Calculated properties

Compound, Case, Functional, Remark, Result
pair of neutral C and Mn atoms in vacuum, "lowest electronic state found, relative to the separated-atom limit", scalar-relativistic Hartree-Fock, not checked against measurements, E_int at R = 1.4 Å 3.314 eV
pair of neutral Be and Mg atoms in vacuum, "lowest electronic state found, relative to the separated-atom limit", scalar-relativistic r2SCAN, not checked against measurements, E_int at R = 0.25 Å 783.1 eV; E_int at R = 0.3 Å 559.3 eV; E_int at R = 0.35 Å 414.0 eV; E_int at R = 0.4 Å 307.9 eV; E_int at R = 0.45 Å 230.3 eV; E_int at R = 0.5 Å 173.5 eV
pair of neutral Ge and I atoms in vacuum, "lowest electronic state found, relative to the separated-atom limit", scalar-relativistic ωB97M-V, not checked against measurements, E_int at R = 1.3 Å 55.06 eV; E_int at R = 1.4 Å 36.64 eV; E_int at R = 1.5 Å 23.95 eV; E_int at R = 1.6 Å 15.13 eV; E_int at R = 1.8 Å 4.767 eV; E_int at R = 2 Å -0.081 eV
pair of neutral Sc and Lu atoms in vacuum, "lowest electronic state found, relative to the separated-atom limit", scalar-relativistic MP2, "not checked against measurements; less sure, as one determinant describes the pair poorly", E_int at R = 2.4 Å -0.025 eV